{"compound": "ordered GaP0.5Sb0.5", "space_group": "P3m1, No. 156", "system": "neutral Ga vacancy (V_Ga) (next to 1 P and 3 Sb), 36 atoms per supercell, pure elements as reference", "method": "PBEsol", "E_f [eV]": 1.25}
{"compound": "ordered Cd0.5Zn0.5Ga2O4", "space_group": "C2/m, No. 12", "method": "PBE", "formation energy [eV atom⁻¹]": -1.60}
{"compound": "HfTiNbVO8", "space_group": "Cm, No. 8", "method": "r²SCAN", "formation energy [eV atom⁻¹]": -3.14}
{"compound": "gamma-TiCu", "space_group": "P4/nmm", "system": "(001) surface, 17.5 Å film", "method": "PET-OMat-S (machine-learned potential)", "surface energy σ [J m-2]": 2.38}
{"compound": "ordered In0.25Al0.5Ga0.25As0.5Sb0.5", "space_group": "Pm, No. 6", "method": "PET-OMAD-S (machine-learned potential)", "bulk modulus [GPa]": 54}
{"compound": "Al5N2P2As", "space_group": "R3m, No. 160", "method": "r²SCAN", "density of electronic states g(E) within roughly 0.2 eV on either side of the Fermi level [states/eV per atom]": 0.050}
{"compound": "BiSbN2F2", "space_group": "C2/c, No. 15", "method": "PBE+D3(BJ)", "cell length a [angstrom]": 7.164, "lattice parameter b [angstrom]": 11.76, "unit cell dimension c [angstrom]": 5.493, "density [g/cm3]": 7.351, "average distance from each atom to its closest neighbor [angstrom]": 2.102, "conventional unit-cell parameter β [degrees]": 129.2}
{"compound": "ordered AlP0.5As0.25Sb0.25(010) slab", "space_group": "Cm, No. 8", "system": "thickness t = 10.1 Å", "method": "PET-OMAD-S (machine-learned potential)", "surface energy σ [J m-2]": 0.74}
{"compound": "ordered Hf0.5Ti0.5Si", "space_group": "Pmc21, No. 26", "method": "PBE", "cell length a [angstrom]": 3.720, "lattice parameter b [angstrom]": 5.145, "unit cell dimension c [angstrom]": 6.752, "density [g/cm3]": 7.260, "average distance from each atom to its closest neighbor [angstrom]": 2.538, "shortest interatomic distance [angstrom]": 2.433}
{"compound": "K2RbCl3", "space_group": "I4/mmm, No. 139", "system": "S replacing Cl (S_Cl) (next to 2 K and 4 Rb), 1 of 15 replaced", "method": "LDA", "remark": "doubtful: it includes the strain energy of another functional's geometry", "substitution energy [eV]": 3.72}
{"compound": "GeSi5(010) slab", "space_group": "Imm2, No. 44", "system": "hydrogen-terminated film, 11.6 Å thick", "method": "GLLB-SC", "theoretical direct gap E_g,dir [eV]": 1.554}
{"compound": "tetragonal PtO", "system": "Au replacing Pt (Au_Pt), 1 of 16 replaced", "method": "r²SCANh", "remark": "doubtful: the moment doesn't fit the electron count, so bands are partly filled on this k-mesh", "theoretical maximum gap around the Fermi energy [eV]": 0.292, "theoretical E_LUMO − E_HOMO [eV]": 0.000, "net spin magnetization integrated over the cell [Bohr magnetons]": 0.750, "maximum site-projected spin moment [Bohr magnetons]": 0.382, "measured": "PtO (phase not stated): band gap 1.3 eV (anodic passive film on the metal)"}
{"compound": "Ba3Hf2SnO9", "space_group": "P-3m1", "system": "neutral Ba vacancy (site 2 of 2), 30-atom cell, from the pure elements", "method": "PET-OMat-S (machine-learned potential)", "E_f [eV]": 8.31}
{"compound": "Au", "system": "thin (111)-oriented layer, around 12 angstroms thick, outermost gold swapped out for copper", "method": "LDA", "density of electronic states g(E) within roughly 0.2 eV on either side of the Fermi level [states/eV per atom]": 0.307}
{"compound": "ordered Sn0.5Ge0.5SSe", "space_group": "Pm, No. 6", "system": "2D sheet, 3-layer slab", "method": "PBE0@PBE", "remark": "doubtful", "electron affinity (EA) [eV]": 4.97}
{"compound": "Zr2Se3S", "space_group": "Cm", "system": "sheet, 2 layers", "method": "PET-OMAD-S+D3(BJ) (machine-learned potential)", "cleaving energy [J m-2]": 0.77}